Calculated properties

Q: What does r2SCAN meta-GGA give for Ca2YSbO6 (P2_1/c, monoclinic)?
A: The calculated density is 4.91 g/cm^3, the E_compound − E_competing phases is -31 meV atom⁻¹ and the atomisation energy per atom is 5.73 eV atom⁻¹.

Q: What does r2SCAN meta-GGA give for BaNi2Sn2 (C2/m, monoclinic)?
A: The calculated density is 7.00 g/cm^3, the E_compound − E_competing phases is 30 meV atom⁻¹, the atomisation energy per atom is 3.96 eV atom⁻¹ and the DOS(E_F) is 0.53 per eV per atom.

Task: estimate the r2SCAN meta-GGA result for MoRu3P2 (Pmc2_1, orthorhombic).
Answer: calculated density 9.61 g/cm^3, E_compound − E_competing phases -33 meV atom⁻¹, atomisation energy per atom 5.76 eV atom⁻¹ and DOS(E_F) 0.34 per eV per atom

Task: estimate the r2SCAN meta-GGA result for LaAu5Zn (I-4m2, tetragonal).
Answer: calculated density 14.40 g/cm^3, E_compound − E_competing phases 3 meV atom⁻¹, atomisation energy per atom 3.73 eV atom⁻¹ and DOS(E_F) 0.36 per eV per atom

Measurements on SrSeO4 (P21/c) find a density of 4.25 g/cm³.
Task: estimate the r2SCAN meta-GGA result for monazite-type strontium selenate.
Answer: calculated density 4.37 g/cm^3, E_compound − E_competing phases -137 meV atom⁻¹ and atomisation energy per atom 4.45 eV atom⁻¹

Task: estimate the r2SCAN meta-GGA result for BaGa2O4 (barium gallate) (Pmmn, orthorhombic) (spin-restricted).
Answer: calculated density 5.97 g/cm^3 and atomisation energy per atom 5.07 eV atom⁻¹

Experimentally, BeTe (F-43m) has a cohesive energy of 661 kJ/mol (heats of formation). Experimentally, BeTe (zincblende, F-43m) has a density of 5.09 g/cm³ (calculated (X-ray) density).
Task: estimate the r2SCAN+rVV10 result for wurtzite beryllium telluride.
Answer: calculated density 5.06 g/cm^3 and atomisation energy per atom 3.65 eV atom⁻¹

Q: What does r2SCAN meta-GGA give for MnFe3Si4 (R3, rhombohedral)?
A: The calculated density is 6.25 g/cm^3, the E_compound − E_competing phases is 24 meV atom⁻¹, the atomisation energy per atom is 4.77 eV atom⁻¹ and the DOS(E_F) is 0.53 per eV per atom.

In experiments on Ti3Sn (P63/mmc), the density is 6 g/cm³.
Q: What does r2SCAN meta-GGA give for hexagonal Ti3Sn (spin-restricted)?
A: The calculated density is 6.11 g/cm^3, the atomisation energy per atom is 4.64 eV atom⁻¹ and the DOS(E_F) is 1.075 per eV per atom.

Q: What does r2SCAN meta-GGA give for Fe11Rh5 (P4/mmm, tetragonal)?
A: The calculated density is 9.14 g/cm^3, the E_compound − E_competing phases is 4 meV atom⁻¹, the atomisation energy per atom is 5.09 eV atom⁻¹ and the DOS(E_F) is 0.35 per eV per atom.

Q: What does r2SCAN meta-GGA give for Ag5Au3S4 (P1, triclinic)?
A: The calculated density is 7.68 g/cm^3 and the atomisation energy per atom is 3.14 eV atom⁻¹.

Q: What does r2SCAN meta-GGA give for La4Ge3Sb (Cmmm)?
A: The calculated density is 5.84 g/cm^3, the E_compound − E_competing phases is 177 meV atom⁻¹, the atomisation energy per atom is 4.65 eV atom⁻¹ and the DOS(E_F) is 0.95 per eV per atom.

Task: estimate the r2SCAN meta-GGA result for Sc5ZrCo4 (P4/mmm, tetragonal).
Answer: calculated density 5.11 g/cm^3, E_compound − E_competing phases -6 meV atom⁻¹, atomisation energy per atom 4.74 eV atom⁻¹ and DOS(E_F) 0.44 per eV per atom

Task: estimate the r2SCAN meta-GGA result for Cu2CdSnTeS3 (Cm, monoclinic).
Answer: calculated density 5.20 g/cm^3, E_compound − E_competing phases 39 meV atom⁻¹ and atomisation energy per atom 3.34 eV atom⁻¹

Q: What does r2SCAN meta-GGA give for Ba3SnO4 (Pmn2_1, orthorhombic)?
A: The calculated density is 6.09 g/cm^3, the E_compound − E_competing phases is 72 meV atom⁻¹ and the atomisation energy per atom is 5.03 eV atom⁻¹.

Q: What does optB86b-vdW give for (NO2)8NbSb7F48 (Immm, orthorhombic)?
A: The calculated density is 3.36 g/cm^3 and the E_compound − E_competing phases is -7 meV atom⁻¹.